Calculated properties

crystal; space group; system; method; remark; result
Al3 Ga3 In2 P8; P3m1; -; r2SCANh; -; calculated bandgap 1.96 eV
Al2 Ga3 P2 Sb3; I-4m2; +4.5% shear strain between [110] and [001]; r2SCAN meta-GGA; -; "elastic strain energy 7.888 meV/atom; shear stress σs 2.222 GPa"
Cl1 H3 Si1; Cmc21; -; rVV10; -; electron effective mass 0.65 m0
Ag3 Ba1 O6 Pb2; C2/m; -; r2SCAN meta-GGA; -; "theoretical density 8.268 g cm⁻³; avg. NN distance rNN 2.215 Å; lattice constant a 9.499 Å; b-axis length 5.983 Å; c lattice constant 6.942 Å; ∠(a, c) of the conventional cell 98.53 deg"
Au3 Bi1 Se4; I-42m; -; DFT-LDA; -; mean density of states in a window of roughly ±0.2 eV centred on EF 0.561 states/eV per atom
Cd4 S1 Se1 Te2; Aem2; -; WC; -; hole eff. mass (directional harmonic avg.) 0.189 m0
Al2TaC2; Imm2; -; DFT (PBEsol); -; "mean density of states in a window of roughly ±0.4 eV centred on EF 0.360 states/eV per atom; total energy with respect to the C2/c-ordered phase 11.52 meV/atom"
ordered VS0.5Se1.5; Pmm2; on the lattice of Mo2SSe3; vdW-DF-C09; -; "mean density of states in a window of roughly ±0.4 eV centred on EF 0.469 states/eV per atom; near-EF spin polarization -19.23 %; maximum site-projected spin moment 0.963 Bohr magnetons"
Co1 Ni4 Ru3; P4/mmm; -; PET-OMat-S (machine-learned potential); without LO-TO splitting; highest optical phonon frequency at Γ 242 cm^-1
Ag2 Ca1 S4 Si1; Pmn21; -; r2SCAN meta-GGA; -; "theoretical density 3.695 g cm⁻³; avg. NN distance rNN 2.301 Å; lattice constant a 8.521 Å; b-axis length 6.732 Å; c lattice constant 6.458 Å; average distance from the Ca site to its 4 nearest neighbors 2.771 Å"
As1 B1 Hf1 Ti1; P63mc; -; PET-MAD-S 1.6 (machine-learned potential); -; lowest Γ-point phonon frequency excluding acoustic modes (imaginary reported as negative) 85.80 cm^-1
ordered InP0.5Sb0.5; P-4m2; at 1.5 GPa; vdW-DF3-opt2; doubtful; mean density of states in a window of roughly ±0.2 eV centred on EF 0.401 states/eV per atom
Ba1 F1 Ga1 Mg2 O4; I4/mcm; -; HSE06 hybrid DFT; -; calculated minimum direct band gap 5.242 eV
Hg2 Pb3 S4 Se1; I-4m2; on the lattice of Cd3Hg2S4Se; HSE06 hybrid DFT; -; calculated minimum direct band gap 1.183 eV
Hg2 Pb2 S3 Te1; Amm2; -; SG4; -; cell volume per atom 29.9 Å3/atom
Ba1 Ge1; P-1; -; DFT (PBEsol); -; elastic Debye temperature θD 171.7 K